We ran rev-vdW-DF2 on a substitutional antimony impurity at the tellurium site ($\mathrm{Sb_{Te}}$) (next to 3 Ta) in TaWTe$_4$ (space group P$\bar{6}$m2) (6.25% Sb) (remark: doubtful) and found that its lattice constant c is 14.07 Å and its mean distance from the doped site to its 3 nearest neighbours is 2.842 Å.
When Ti3Mo4 (space group C2/m) is calculated with DFT (PBE), the shortest distance between two atoms is 2.639 Å.
We ran PET-MAD-S 1.6 (machine-learned potential) on an Y$_2$Sc$_2$InN$_5$(110) slab (space group I4/mmm) (9.5 Å film) and found that its surface energy is 1.08 J/m2.
We ran DFT (PBEsol) on a tetragonal CrB(110) slab (4.1 Å film) and found that its density of states within about 0.4 eV of the Fermi level is 0.697 states/eV per atom.
We ran DFT (PBE) on neutral interstitial lithium ($\mathrm{Li_{i}}$) in ordered Sn$_{0.2}$Si$_{0.8}$C (space group R3m) (30-atom cell, from the pure elements) (remark: doubtful) and found that its formation energy is 2.02 eV.
We ran DFT-LDA on a neutral vacancy on the arsenic sublattice ($\mathrm{V_{As}}$) in CaCo$_2$As$_2$ (space group I4/mmm) (25-atom cell) and found that its density of states within about 0.4 eV of the Fermi level is 0.821 states/eV per atom, its spin polarisation near the Fermi level is 4.21 %, its net spin moment of the cell is 2.885 μB and its largest spin moment on one atom is 0.389 μB.
When a neutral Br vacancy (next to 1 Li) in Cs4LiFeBr8 (space group P4/mmm) (28-atom cell) is calculated with DFT (PBEsol), the mean outward shift of the defect site's first shell of neighbours is 0.619 Å and the largest shift of a host atom is 0.619 Å.
We ran r²SCANh on a substitutional indium impurity at the cadmium site ($\mathrm{In_{Cd}}$) in ordered Cd$_{0.5}$Mg$_{0.5}$Te (space group P3m1) (11.1% In) and found that its computed widest gap near the Fermi level is 1.321 eV, its computed gap between filled and empty levels is 0.033 eV, its net spin moment of the cell is 1 μB and its largest spin moment on one atom is 0.173 μB.
We ran DFT (PBEsol) on the (001) surface of BaNiS2 (space group P4/nmm) (8.8 Å film) and found that its work function is 4.02 eV.
We ran DFT (PBE) on a HfZrCN(11$\bar{2}$0) slab (space group P3m1) (8.0 Å film) and found that its density of states within about 0.2 eV of the Fermi level is 0.489 states/eV per atom.
When ordered Sn$_{0.75}$Ge$_{0.25}$O$_2$ (space group C222) is calculated with revPBE+D3(BJ), the volume is 13.3 Å³/atom.
When ordered MoS$_{1.5}$Se$_{0.5}$ (space group P2/m) is calculated with MACE-MPA-0+D3(BJ) (machine-learned potential), the volume is 18.3 Å³/atom.
When the (0001) surface of Ni2In3 (space group P-3m1) (5.4 Å film) is calculated with DFT (PBE), the work function is 4.27 eV.
When MgHgZn4O6 (space group Cm) is calculated with r2SCAN meta-GGA (remark: doubtful: it includes the strain energy of another functional's geometry), the energy of mixing from MgZn2O3 and HgZn2O3 in the Cm structure is 4.357 meV/atom.
We ran DFT (PBEsol) on an ordered Hg$_{0.5}$Zn$_{0.5}$S(11$\bar{2}$0) slab (space group R3m) (4.0 Å film) and found that its surface energy is 0.26 J/m2.
When a substitutional chlorine impurity at the sulfur site ($\mathrm{Cl_{S}}$) (site 1 of 2) in 3R-NbS$_2$ (7.14% Cl) is calculated with GFN1-xTB (tight binding), the density of states within about 0.4 eV of the Fermi level is 0.893 states/eV per atom.